Simulation summary

Crystal, Space group, Method, Result
CaCuGeO4·H2O, P21/c, r²SCAN, distance to the next valence band of its spin 0.00 eV
Rb4Pu3ZrS8, R-3m, r²SCAN+rVV10, "sizes of spin moments (with spin-orbit coupling, Pu) 4.64 μB; sizes of spin moments (with spin-orbit coupling, Zr) 0.24 μB; net spin moment (with spin-orbit coupling) 15.53 μB per formula unit"
ScZrCuGa, F-43m, r²SCAN, formation energy -0.41 eV per atom
orthoferrite SmFeO3, Pnma, r²SCAN+U, nearest neighbours (Fe–O) 2.01 Å; nearest neighbours (Sm–O) 2.31 Å